aqueous conversion of [Fe(C2H4NO2)2(H2O)2] (octahedral, quintet, ligand bound by 2 amine N and 2 carboxyl O) to [Fe(C2H4NO2)2(H2O)3] (octahedral, quintet, ligand bound by 2 amine N and 1 carboxyl O), balanced by liquid water; ligand, in any protonation state: glycinate | ωB97M-V/SMD//B3LYP-D4 with no outer waters (remark: not checked against measurements) | ΔG° at 25 °C 27.1 kJ/mol
MgO in Fm-3m, Li on Mg's site next to a vacancy of Mg, in the lowest form on its migration path | DFT-r2SCAN (remark: the pair may not be bound; a rival form or path lies close; an unsure charge correction; not checked against measurements) | relaxation volume ΔV_rel of the -3 charge state, Fermi energy at the valence band edge 6.5 Å^3 | relaxation volume (charge state -3, electron reservoir at the CBM) -22.9 Å^3
wurtzite AlN in P63mc, hexagonal, Li_Al-S_N complex, charge +2, spin 3/2, about C3v symmetry, nucleus: Al with 4 N at 1.87 to 1.89 Å, 1.89 Å from the atom with the most spin, mean of 6 alike | PBEsol on HSE06 geometries (remark: the ground state is unsure) | ∫(ρ↑ − ρ↓) dV over the atom's Voronoi cell -0.001 electrons
interstitial O in amorphous InGaZnO4 of low density (5.24 g/cm³), at a site where it rests at charge 0 as a peroxide ion, with O bonded to Zn at 1.96 Å, Zn at 2.10 Å, In at 2.23 Å, and O bonded to Zn at 2.01 Å, In at 2.32 Å | DFT-r2SCAN (remark: a learned potential made the glass; not checked against measurements, and a related check on crystals missed; a single hole may be bound too weakly; one site in one model; a lower form exists) | E_CBM - E(2-/-) 1.18 eV | E(2-/-) - E_VBM 0.37 eV
the reaction Ru(cymene)(chd)(g) + 5/2 (CH3)3CNH2(g) → Ru(s) + 47/4 C2H4(g) + 5/2 HCN(g), chd: 1,3-cyclohexadiene, cymene: p-cymene | rev-vdW-DF2 (remark: this method missed its lab check, putting depositions too far uphill) | reaction energy without zero-point or thermal corrections 13.32 eV | ΔrG at 200 °C, pi = 1 bar for every gas 3.55 eV | ΔrG at 300 °C, pi = 1 bar for every gas 1.75 eV | ΔrG at 400 °C, pi = 1 bar for every gas -0.03 eV
α-cristobalite SiO2(101) with 4.9 OCH3 per nm², surface O atom (bonded to Si, and to Al of the adsorbate; 1.3 Å below the adsorbate-free surface's top heavy atom) beside reacted AlMe3 (split into C2H6Al (on O) and C2H6 (with CH3 from the slab, with no bond to the surface)), coverage 0.61 per nm² | HSE06 ΔSCF on r2SCAN+rVV10 geometries (remark: its lab check passed, but had no case like this; other products may be lower) | O 1s BE (vs. E_vac of the adsorbate-free surface, one-point calibration to experiment) 535.40 eV | O 1s binding energy shift relative to the substrate peak -1.40 eV
SnF4 (001) surface, reaction Sn(NMe2)3* + F* → Sn vacancy + SnF(NMe2)3(g) at a top Sn atom (originally bonded to 6 F), 1.65 nm² cell | rev-vdW-DF2//r2SCAN+rVV10 (remark: not checked against measurements; a state may be metastable) | desorption energy of the volatile etch product 3.98 eV
zinc-blende BAs, Mn_B | DD-RSH-CAM (remark: less sure for a partly filled d or f shell; this method missed its lab check) | E(0/+) - E_VBM 0.17 eV | E_CBM - E(0/+) 1.62 eV | E(-/0) - E_VBM 0.66 eV | E_CBM - E(-/0) 1.13 eV
ordered Hf0.5Zr0.5O2 in Pc, monoclinic, Al_Zr-W_Hf complex, polar orthorhombic phase, Hf and Zr in alternate (001) planes, charge -1, spin 1, about C1 symmetry, nucleus: Zr with 7 O at 2.04 to 2.28 Å, 3.46 Å from the atom with the most spin | DFT-HSE06 (remark: hardly checked against measurements for such a metal; the isotropic part is numerically unsure by about 3 MHz; the isotropic part lacks core polarization) | A(⁹¹Zr) principal value (smallest in magnitude) -6.26 MHz | intermediate-magnitude principal value of the ⁹¹Zr hyperfine tensor -6.84 MHz | largest-magnitude principal value of the ⁹¹Zr hyperfine tensor -7.63 MHz
hydroxyl-terminated hexagonal La2O3(0001) with a surface OH density of 10.0 nm⁻², C atom (in C4H12N2Ti; bonded to 3 H and N; one of 4 alike) of the adsorbed product of the step O-H* + O-Ti(NMe2)3* → (O)2Ti(NMe2)2* + HNMe2 (earlier: Ti(NMe2)4 binds at O-H and loses NMe2 as HNMe2), coverage 0.83 per nm² | PBEsol ΔSCF on r2SCAN+rVV10 geometries (remark: not checked against measurements; one of several forms of this termination; the surface is metastable, as it has a lower form; the product may have lower forms; a little less sure, as it converged slowly) | C 1s binding energy shift with respect to C bonded to 3 H and N in gaseous tetrakis(dimethylamido)titanium, average of 8 such atoms -1.14 eV
4H-SiC/SiO2 heterostructure formed on the polar faces, O atom (bonded to 2 Si at 1.64 Å with an angle of 123°; 2.6 Å from the defect's centre; 1.7 Å into the amorphous SiO2 from the interface at the C face (000-1) of 4H-SiC) at an O vacancy (charge 0; 4.3 Å into the amorphous SiO2 from the interface at the C face (000-1) of 4H-SiC) in a stack | PBEsol ΔSCF on HSE06 geometries (remark: atoms' shifts narrowly missed their lab check; one small model of the interface) | O 1s chemical shift from the average binding energy in the bulk-like region of the amorphous SiO2 in the absence of the defect -0.32 eV | initial-state contribution to the O 1s core-level shift relative to the mean line position inside defect-free amorphous SiO2 0.41 eV | O 1s final-state shift, referenced to the mean peak position in the interior of the pristine amorphous SiO2 -0.73 eV
gaseous Ru(allyl)Br(CO), name: (allyl)bromo(carbonyl)ruthenium | binary-encounter-Bethe (BEB) theory on G0W0 levels//ωB97X-D3(BJ) (remark: not checked against measurements) | ionization rate constant Kiz for Maxwellian electrons at Te = 2 eV 8.9e-16 m³/s | ionization rate constant Kiz for Maxwellian electrons at Te = 3 eV 6.1e-15 m³/s | ionization rate constant Kiz for Maxwellian electrons at Te = 5 eV 3.4e-14 m³/s | ionization rate constant Kiz for Maxwellian electrons at Te = 10 eV 1.6e-13 m³/s
a-In–Ga–Zn–O with cation ratio In:Ga:Zn = 2:3:1, O atom (bonded to 3 In; 3.29 Å from the defect) at an O vacancy holding two H (charge 0; as two H on metals; the missing O was bonded to 2 In and 1 Ga; nearest metals Ga at 1.8 Å, In at 2.1 Å, In at 2.5 Å, Ga at 3.0 Å and Zn at 3.0 Å) | HSE06 on r2SCAN geometries (remark: such values missed their lab check; a learned potential made the glass) | oxygen-17 quadrupolar coupling C_Q 6.13 MHz
clean amorphous Al2O3 surface, etch step *AlBr + HBr(g) → *AlBr-Br + H (on 1 Br) (HBr splitting its H-Br bond; once the site has reacted with 1 HBr), at a site with one Al that starts bonded to O at 1.71, O at 1.79, O at 1.82 and Br at 2.27 Å, 1.11 nm² cell | HSE06-D3(BJ)//r2SCAN+rVV10 (remark: not checked against measurements; one patch of a glass that a learned potential made) | adsorption energy E_ads before reaction (negative = exothermic) -0.63 eV
aqueous-phase scission of the germanium–tin bond in GeH2(OH)-SnH3 (a molecular model for GeSn) by the F⁻ ion, 3 further explicit waters, etchant at 1 mol/L, direct path with no adduct | r2SCAN-D4/SMD//B3LYP-D4 (remark: this method missed its lab check; the change with temperature is unreliable) | per-bond log10 TST rate (rate in s⁻¹) for 1 M etchant at T = 80 °C -4.3
defect complex of an oxygen vacancy and an added hydrogen atom near the a-Al2O3/a-In3GaZn2O8 heterointerface, 1.3 Å into the amorphous Al2O3 from interface 1 | HISS (remark: one site in one model; the defect moves or rebonds away from this site; a lower state of another sort isn't counted; a lower structure may be missing; the passivant doesn't stay bonded at the defect; includes a wider rearrangement of the stack; not checked against measurements) | reaction energy of passivation with H2 as the atomic reservoir, EF at midgap of amorphous In3GaZn2O8 (negative if exothermic) -2.21 eV